| formula | space group | method | result |
|---|---|---|---|
| AgF6Rb2Y | P21/c | r²SCAN | principal component of the electric field gradient at the yttrium site 0.64 ×10²¹ V/m²; η_Q(Y) 0.34 |
| As4CuSn2Zn | I-4 | r2SCAN+rVV10 | principal component of the electric field gradient at the copper site 0.25 ×10²¹ V/m²; η_Q(Cu) 0.00; modulus of the copper nuclear quadrupole coupling e²Qq/h 1.31 MHz; maximum copper nuclear quadrupole resonance (NQR) frequency 0.655 MHz; principal component of the electric field gradient at the zinc site -0.37 ×10²¹ V/m²; η_Q(Zn) 0.00 |
| C2CuKO6 | R-3 | r²SCAN | principal component of the electric field gradient at the potassium site -3.79 ×10²¹ V/m²; η_Q(K) 0.00; modulus of the potassium nuclear quadrupole coupling e²Qq/h 5.52 MHz; maximum potassium nuclear quadrupole resonance (NQR) frequency 2.76 MHz; principal component of the electric field gradient at the copper site -0.42 ×10²¹ V/m²; η_Q(Cu) 0.00 |
| Ga2PdSn | P21/m | r²SCAN | principal component of the electric field gradient at the palladium site -2.95 ×10²¹ V/m²; η_Q(Pd) 0.28; modulus of the palladium nuclear quadrupole coupling e²Qq/h 47.0 MHz; maximum palladium nuclear quadrupole resonance (NQR) frequency 13.9 MHz; principal component of the electric field gradient at the gallium site 4.76 ×10²¹ V/m²; η_Q(Ga) 0.73 |
| BaBi4Rh6 | P-6m2 | r²SCAN | principal component of the electric field gradient at the barium site -1.48 ×10²¹ V/m²; η_Q(Ba) 0.00; modulus of the barium nuclear quadrupole coupling e²Qq/h 8.43 MHz; maximum barium nuclear quadrupole resonance (NQR) frequency 4.22 MHz |
| C4K2N4Pt | Pccn | r²SCAN | principal component of the electric field gradient at the potassium site 0.78 ×10²¹ V/m²; η_Q(K) 0.82; modulus of the potassium nuclear quadrupole coupling e²Qq/h 1.13 MHz; maximum potassium nuclear quadrupole resonance (NQR) frequency 0.626 MHz |
| Ba2IO6Rb | R-3 | r²SCAN | principal component of the electric field gradient at the oxygen site 13.4 ×10²¹ V/m²; η_Q(O) 0.13; modulus of the oxygen nuclear quadrupole coupling e²Qq/h 8.29 MHz; maximum oxygen nuclear quadrupole resonance (NQR) frequency 2.48 MHz |
| IrPd2Sc4Sn | R-3m | r²SCAN | principal component of the electric field gradient at the palladium site -1.60 ×10²¹ V/m²; η_Q(Pd) 0.00; modulus of the palladium nuclear quadrupole coupling e²Qq/h 25.5 MHz; maximum palladium nuclear quadrupole resonance (NQR) frequency 7.66 MHz; principal component of the electric field gradient at the tin site -3.09 ×10²¹ V/m²; η_Q(Sn) 0.00 |
| C2H8NNaO6P2 | P-1 | r2SCAN+rVV10 | principal component of the electric field gradient at the sodium site 0.73 ×10²¹ V/m²; η_Q(Na) 0.41; modulus of the sodium nuclear quadrupole coupling e²Qq/h 1.85 MHz; maximum sodium nuclear quadrupole resonance (NQR) frequency 0.949 MHz; principal component of the electric field gradient at the nitrogen site 3.01 ×10²¹ V/m²; η_Q(N) 0.17 |
| MgTe | R-3m | r2SCAN+rVV10 | principal component of the electric field gradient at the magnesium site 0.45 ×10²¹ V/m²; η_Q(Mg) 0.00; modulus of the magnesium nuclear quadrupole coupling e²Qq/h 2.15 MHz; maximum magnesium nuclear quadrupole resonance (NQR) frequency 0.644 MHz; principal component of the electric field gradient at the tellurium site -2.46 ×10²¹ V/m²; η_Q(Te) 0.00 |
| CdI | P-3m1 | r2SCAN+rVV10 | principal component of the electric field gradient at the cadmium site -14.2 ×10²¹ V/m²; η_Q(Cd) 0.00; principal component of the electric field gradient at the iodine site -3.56 ×10²¹ V/m²; η_Q(I) 0.00; modulus of the iodine nuclear quadrupole coupling e²Qq/h 59.3 MHz; maximum iodine nuclear quadrupole resonance (NQR) frequency 17.8 MHz |
| BiCaGdO6Ra | C2/c | r²SCAN | principal component of the electric field gradient at the radium site 14.5 ×10²¹ V/m²; η_Q(Ra) 0.81; principal component of the electric field gradient at the calcium site -4.32 ×10²¹ V/m²; η_Q(Ca) 0.24; modulus of the calcium nuclear quadrupole coupling e²Qq/h 4.26 MHz; maximum calcium nuclear quadrupole resonance (NQR) frequency 0.908 MHz |
| TlCrTeO6 | P-31c | r²SCAN | principal component of the electric field gradient at the thallium site -3.39 ×10²¹ V/m²; η_Q(Tl) 0.01; principal component of the electric field gradient at the chromium site 0.67 ×10²¹ V/m²; η_Q(Cr) 0.11; modulus of the chromium nuclear quadrupole coupling e²Qq/h 2.44 MHz; maximum chromium nuclear quadrupole resonance (NQR) frequency 1.22 MHz |
| CeCl3Gd | C2/m | r2SCAN+U | principal component of the electric field gradient at the gadolinium site -3.75 ×10²¹ V/m²; η_Q(Gd) 0.30; modulus of the gadolinium nuclear quadrupole coupling e²Qq/h 115 MHz; maximum gadolinium nuclear quadrupole resonance (NQR) frequency 58.5 MHz |
| In4Mg2SrZn | R-3m | r²SCAN | principal component of the electric field gradient at the strontium site -1.15 ×10²¹ V/m²; η_Q(Sr) 0.00; modulus of the strontium nuclear quadrupole coupling e²Qq/h 8.44 MHz; maximum strontium nuclear quadrupole resonance (NQR) frequency 1.41 MHz; principal component of the electric field gradient at the magnesium site 0.70 ×10²¹ V/m²; η_Q(Mg) 0.00 |
| Ag3BaF6 | Cmmm | r²SCAN | principal component of the electric field gradient at the barium site 3.53 ×10²¹ V/m²; η_Q(Ba) 0.12; modulus of the barium nuclear quadrupole coupling e²Qq/h 20.1 MHz; maximum barium nuclear quadrupole resonance (NQR) frequency 10.1 MHz |
| Al8Cr4Tm | I4/mmm | r²SCAN | principal component of the electric field gradient at the chromium site -3.28 ×10²¹ V/m²; η_Q(Cr) 0.14; modulus of the chromium nuclear quadrupole coupling e²Qq/h 11.9 MHz; maximum chromium nuclear quadrupole resonance (NQR) frequency 5.96 MHz |
| AgCsF4Rb2 | Cmcm | r²SCAN | principal component of the electric field gradient at the cesium site -2.82 ×10²¹ V/m²; η_Q(Cs) 0.35; modulus of the cesium nuclear quadrupole coupling e²Qq/h 0.234 MHz; maximum cesium nuclear quadrupole resonance (NQR) frequency 0.050 MHz; principal component of the electric field gradient at the rubidium site 1.82 ×10²¹ V/m²; η_Q(Rb) 0.46 |
| Al8V | I4/mmm | r²SCAN | principal component of the electric field gradient at the vanadium site 1.87 ×10²¹ V/m²; η_Q(V) 0.29; modulus of the vanadium nuclear quadrupole coupling e²Qq/h 2.35 MHz; maximum vanadium nuclear quadrupole resonance (NQR) frequency 0.500 MHz |
| NiSe5V2 | Cmcm | r2SCAN+rVV10 | principal component of the electric field gradient at the nickel site -2.57 ×10²¹ V/m²; η_Q(Ni) 0.34; modulus of the nickel nuclear quadrupole coupling e²Qq/h 10.1 MHz; maximum nickel nuclear quadrupole resonance (NQR) frequency 5.14 MHz; principal component of the electric field gradient at the vanadium site -2.20 ×10²¹ V/m²; η_Q(V) 0.50 |
| Fr2O7Pu2 | C2/m | r2SCAN+U | principal component of the electric field gradient at the francium site 6.48 ×10²¹ V/m²; η_Q(Fr) 0.68 |
| EuPRbSe4 | P21/m | r2SCAN+rVV10 | principal component of the electric field gradient at the rubidium site 2.79 ×10²¹ V/m²; η_Q(Rb) 0.85; modulus of the rubidium nuclear quadrupole coupling e²Qq/h 9.01 MHz; maximum rubidium nuclear quadrupole resonance (NQR) frequency 5.02 MHz; principal component of the electric field gradient at the europium site -7.33 ×10²¹ V/m²; η_Q(Eu) 0.58 |
| InYZn2 | Pmma | r²SCAN | principal component of the electric field gradient at the yttrium site 0.70 ×10²¹ V/m²; η_Q(Y) 0.56; principal component of the electric field gradient at the indium site -4.50 ×10²¹ V/m²; η_Q(In) 0.83; modulus of the indium nuclear quadrupole coupling e²Qq/h 83.9 MHz; maximum indium nuclear quadrupole resonance (NQR) frequency 13.2 MHz |
| LiSr2Pd4As3 | P-4m2 | r²SCAN | principal component of the electric field gradient at the lithium site 0.12 ×10²¹ V/m²; η_Q(Li) 0.00; modulus of the lithium nuclear quadrupole coupling e²Qq/h 0.120 MHz; maximum lithium nuclear quadrupole resonance (NQR) frequency 0.060 MHz; principal component of the electric field gradient at the strontium site -1.44 ×10²¹ V/m²; η_Q(Sr) 0.04 |
| BaO6PdW | P312 | r²SCAN | principal component of the electric field gradient at the oxygen site 9.44 ×10²¹ V/m²; η_Q(O) 0.22; modulus of the oxygen nuclear quadrupole coupling e²Qq/h 5.85 MHz; maximum oxygen nuclear quadrupole resonance (NQR) frequency 1.74 MHz |
| ZrNbZn4 | F-43m | r²SCAN | principal component of the electric field gradient at the zirconium site -2.71 ×10²¹ V/m²; η_Q(Zr) 0.00; modulus of the zirconium nuclear quadrupole coupling e²Qq/h 11.5 MHz; maximum zirconium nuclear quadrupole resonance (NQR) frequency 3.45 MHz; principal component of the electric field gradient at the niobium site -2.92 ×10²¹ V/m²; η_Q(Nb) 0.00 |
| NbBe2 | Fd-3m | r²SCAN | principal component of the electric field gradient at the niobium site 0.00 ×10²¹ V/m²; principal component of the electric field gradient at the beryllium site 0.38 ×10²¹ V/m²; η_Q(Be) 0.00; modulus of the beryllium nuclear quadrupole coupling e²Qq/h 0.480 MHz; maximum beryllium nuclear quadrupole resonance (NQR) frequency 0.240 MHz |
| Ba3SrFe2O9 | P-3m1 | r2SCAN+U | principal component of the electric field gradient at the strontium site -3.66 ×10²¹ V/m²; η_Q(Sr) 0.00; modulus of the strontium nuclear quadrupole coupling e²Qq/h 27.0 MHz; maximum strontium nuclear quadrupole resonance (NQR) frequency 4.49 MHz; principal component of the electric field gradient at the iron site 0.193 ×10²¹ V/m²; η_Q(Fe) 0.00 |
| B2Bi2O7Sr | P63/m | r2SCAN+rVV10 | principal component of the electric field gradient at the strontium site -6.05 ×10²¹ V/m²; η_Q(Sr) 0.48; modulus of the strontium nuclear quadrupole coupling e²Qq/h 44.6 MHz; maximum strontium nuclear quadrupole resonance (NQR) frequency 7.29 MHz; principal component of the electric field gradient at the bismuth site -37.5 ×10²¹ V/m²; η_Q(Bi) 0.73 |
| GeRu5Si4 | P4/mmm | r²SCAN | principal component of the electric field gradient at the germanium site 0.33 ×10²¹ V/m²; η_Q(Ge) 0.00; modulus of the germanium nuclear quadrupole coupling e²Qq/h 1.59 MHz; maximum germanium nuclear quadrupole resonance (NQR) frequency 0.264 MHz |
| Ga3RhSn2Y3 | P-62m | r²SCAN | principal component of the electric field gradient at the yttrium site 1.83 ×10²¹ V/m²; η_Q(Y) 0.50; principal component of the electric field gradient at the rhodium site 2.66 ×10²¹ V/m²; η_Q(Rh) 0.00; principal component of the electric field gradient at the gallium site -9.33 ×10²¹ V/m²; η_Q(Ga) 0.04 |
| LaMgNi2Zn2 | P-3m1 | r²SCAN | principal component of the electric field gradient at the lanthanum site -6.89 ×10²¹ V/m²; η_Q(La) 0.00; modulus of the lanthanum nuclear quadrupole coupling e²Qq/h 34.3 MHz; maximum lanthanum nuclear quadrupole resonance (NQR) frequency 7.36 MHz; principal component of the electric field gradient at the magnesium site 1.01 ×10²¹ V/m²; η_Q(Mg) 0.00 |